First-principles data

We ran optB86b-vdW on N4Nb3Ta [P-6m2] (ε_[0001] = +1.5%, uniaxial) and found that its cell volume per atom is 11.1 Å³ per atom.